Compound	Space group	Theory	Density [g/cm³]
monoclinic RbFeS$_{2}$O$_{8}$	#12	r²SCAN+U	2.98